Computed values

Compound & Space group & Method & Energy of mixing ΔE_mix (reference states: Rb4SeTe and K4SeTe, both in space group R-3m) [meV atom⁻¹] \\
\hline
KRb3SeTe & R3m & DFT (LDA) & 10.59 \\